Simulation summary

Formula, Case, Method, Remark, Isotropic ³¹P hyperfine coupling a [MHz], Axial ³¹P hyperfine coupling b (A∥ = a + 2b) [MHz]
GaP, "Mg_Ga-Zn_Ga, charge -1, spin 1/2, about Cs symmetry, nucleus: P with 2 Ga at 2.32 Å, 1 Zn at 2.36 Å and 1 Mg at 2.52 Å, with the most spin", PBEsol on HSE06 geometries, probably depends on the cell's size; the isotropic part lacks core polarization; in a test radical the isotropic part was over 25% off the all-electron value, 42.1, 68.8